{"formula": "Fr2Te3", "sg": "Cmc21", "xc": "DFT-r2SCAN", "average electron effective mass [m_0]": 0.41}
{"formula": "BaCuAs", "sg": "P213", "xc": "DFT-HSE06", "average electron effective mass [m_0]": 0.54}